Task: estimate the LDA against the same structure result for YPt2 (Fd-3m) (compare: structure).
Answer: energy in LDA above the lower structure in its try's report 3 meV per atom

Q: What does LDA against the same structure give for CuTe (F-43m) (compare: structure)?
A: The energy in LDA above the lower structure in its try's report is 59 meV per atom.

Q: What does LDA against the same structure give for ordered Hf₀.₅Zr₀.₅N (R-3m) (compare: structure)?
A: The energy in LDA above the lower structure in its try's report is 25 meV per atom.

Q: What does LDA against the same structure give for Y2Pd6B (P4/mmm) (compare: structure)?
A: The energy in LDA above the lower structure in its try's report is 52 meV per atom.

Q: What does LDA against the same structure give for AlAsO4 (I41md) (compare: structure)?
A: The energy in LDA above the lower structure in its try's report is -90 meV per atom.

Q: What does LDA against the same structure give for MgP₂O₆ (C2) (compare: structure)?
A: The energy in LDA above the lower structure in its try's report is 68 meV per atom.

Q: What does LDA against the same structure give for LaIrP (I4₁md) (compare: structure)?
A: The energy in LDA above the lower structure in its try's report is 24 meV per atom.

Q: What does LDA against the same structure give for beta-ThCl₄ (compare: structure)?
A: The energy in LDA above the lower structure in its try's report is 15 meV per atom.